Calculated properties

Formula  Symmetry  Case  Method  Density of states N(E) averaged over approximately E_F ± 0.4 eV [states/eV per atom]  Strain energy per atom [meV atom⁻¹]  Applied uniaxial stress (σ > 0 for tension) [GPa]
Sc6Bi2SbS3  C2/m, monoclinic  +0.8% uniaxial strain along [010]  HISS  0.359  0.516  0.911